Crystal & Space group & System & Theory & Net spin on all the Al atoms [electrons] & Net spin on all the C atoms [electrons] & Net spin on all the F atoms [electrons] & Net spin on all the O atoms [electrons] \\
\hline
α-Al2O3 & R-3c & C on O's site next to F on O's site, charge 0, spin 1/2, about C1 symmetry & PBEsol on HSE06 geometries & 0.11 & 0.70 & 0.00 & 0.19 \\